formula & space group & case & functional & remark & result \\
\hline
tau4-FeAl₃Si₂ & Pbcn, No. 60 & dilute limit of Sb doping & DFT (r2SCAN) & it replaces Si & solution energy at the solubility limit 1.40 eV; volume difference relative to the pure host 10.9 Å³ per solute atom \\
orthorhombic MnCoSi & - & dilute boron replacing silicon (B(Si)) & DFT (r2SCAN) & - & solution energy at the solubility limit 0.95 eV; volume difference relative to the pure host -7.9 Å³ per solute atom; impurity moment μ_imp -0.2 Bohr magnetons \\
Sc2Rh5ZnB2 & P4/mbm & dilute Hf solute & DFT (r2SCAN) & it replaces Sc & solution energy at the solubility limit -0.06 eV; volume difference relative to the pure host 0.7 Å³ per solute atom \\
Hf₃AlN & Cmcm, No. 63 & dilute limit of Si doping & DFT (r2SCAN) & it replaces Al & solution energy at the solubility limit 0.17 eV; volume difference relative to the pure host -4.1 Å³ per solute atom \\
β-Mo₂N & - & dilute limit of Fe doping & DFT (r2SCAN) & it replaces Mo & solution energy at the solubility limit 0.53 eV; volume difference relative to the pure host -2.1 Å³ per solute atom; impurity moment μ_imp 2.9 Bohr magnetons \\
Pd₇Se₂ & P2₁/c, No. 14 & dilute limit of Ta doping & DFT (r2SCAN) & it replaces Se & solution energy at the solubility limit 1.39 eV; volume difference relative to the pure host 3.4 Å³ per solute atom \\
cementite-type Cr₃C & - & dilute oxygen replacing carbon (O(C)) & DFT (r2SCAN) & - & solution energy at the solubility limit 3.45 eV; volume difference relative to the pure host 3.2 Å³ per solute atom \\
Co2N & Pnnm & dilute Si solute & DFT (r2SCAN) & it replaces Co & solution energy at the solubility limit 3.07 eV; volume difference relative to the pure host 5.1 Å³ per solute atom \\
Sr2Cr3As2O2 & I4/mmm & dilute Al solute & DFT (r2SCAN) & it replaces Cr & solution energy at the solubility limit 0.59 eV; volume difference relative to the pure host -6.2 Å³ per solute atom \\
CdI2-type HfTe₂ & - & dilute limit of Ge doping & r2SCAN+rVV10 & it replaces Hf & solution energy at the solubility limit 0.72 eV; volume difference relative to the pure host 0.4 Å³ per solute atom \\
ScAg₂Al & Fm3̄m, No. 225 & dilute limit of Si doping & DFT (r2SCAN) & it replaces Ag & solution energy at the solubility limit 0.90 eV; volume difference relative to the pure host -2.7 Å³ per solute atom \\
kagome CoSn & - & dilute limit of P doping & DFT (r2SCAN) & it replaces Sn & solution energy at the solubility limit 1.49 eV; volume difference relative to the pure host -10.7 Å³ per solute atom \\
θ-TaN & P-6m2 & dilute Zr solute on Ta's site & DFT (r2SCAN) & - & solution energy at the solubility limit 1.09 eV; volume difference relative to the pure host 3.0 Å³ per solute atom \\
Cr2AlC MAX phase & P63/mmc & dilute V solute & DFT (r2SCAN) & it replaces Cr & solution energy at the solubility limit 0.43 eV; volume difference relative to the pure host 1.3 Å³ per solute atom; impurity moment μ_imp 0.3 Bohr magnetons \\
monoclinic MoTe₂ & - & dilute limit of Al doping & r2SCAN+rVV10 & it replaces Mo & solution energy at the solubility limit 1.61 eV; volume difference relative to the pure host 8.3 Å³ per solute atom \\
Ti₂AlC MAX phase & - & dilute nitrogen replacing carbon (N(C)) & DFT (r2SCAN) & - & solution energy at the solubility limit -0.19 eV; volume difference relative to the pure host -4.2 Å³ per solute atom \\
BaNb₄O₆ & P4/mmm, No. 123 & dilute limit of Cu doping & DFT (r2SCAN) & it replaces Nb & solution energy at the solubility limit 2.63 eV; volume difference relative to the pure host -3.8 Å³ per solute atom \\
trigonal V₆C₅ & - & dilute limit of Al doping & DFT (r2SCAN) & it replaces V & solution energy at the solubility limit 1.12 eV; volume difference relative to the pure host 0.7 Å³ per solute atom \\
NiRhP & P4/nmm, No. 129 & dilute limit of Se doping & DFT (r2SCAN) & it replaces P & solution energy at the solubility limit 1.18 eV; volume difference relative to the pure host 5.4 Å³ per solute atom \\
Fe₇Al & I4/mmm, No. 139 & dilute limit of Sn doping & DFT (r2SCAN) & it replaces Al & solution energy at the solubility limit 0.37 eV; volume difference relative to the pure host 7.5 Å³ per solute atom \\
CaGa4 & C2/m & dilute Zr solute & DFT (r2SCAN) & it replaces Ga & solution energy at the solubility limit 1.80 eV; volume difference relative to the pure host 12.9 Å³ per solute atom \\
B2 RuAl & Pm-3m & dilute Ba solute & DFT (r2SCAN) & it replaces Al & solution energy at the solubility limit 4.69 eV; volume difference relative to the pure host 12.8 Å³ per solute atom; maximum binding energy between the solute and a neighbouring vacancy 1.21 eV \\
tetragonal SrRuO₃ & I4/mcm, No. 140 & dilute limit of Sc doping & DFT (r2SCAN) & it replaces Ru & solution energy at the solubility limit 0.02 eV; volume difference relative to the pure host 4.5 Å³ per solute atom \\
Cu3Al & Pmmn & dilute Mn solute & DFT (r2SCAN) & it replaces Al & solution energy at the solubility limit 0.27 eV; volume difference relative to the pure host 1.0 Å³ per solute atom; impurity moment μ_imp 3.9 Bohr magnetons \\